First-principles data

DFT (PBEsol) gives Sn6S5Se (space group Amm2) (at 1 GPa) a longest center-to-vertex distance in the Se coordination polyhedron of 2.933 Å and a volumetric change of -2.216 %.
rev-vdW-DF2 predicts that PtWSe4 (space group P2/m) (at 2 GPa) has a longest center-to-vertex distance in the Se coordination polyhedron of 2.579 Å and a volumetric change of -4.085 %.
DFT (PBEsol) gives cadmium selenite (CdSeO3) (space group Pnma) (+1.6% biaxial strain parallel to (010)) a longest center-to-vertex distance in the Se coordination polyhedron of 1.740 Å and a strain along the (010) plane normal of -1.915 %.
PBE+D3(BJ) gives alpha-Bi2SeO5 (space group Aem2) (+1.5% uniaxial strain along [001]) a longest center-to-vertex distance in the Se coordination polyhedron of 1.755 Å and a mean lateral strain ε_lat of -0.451 %.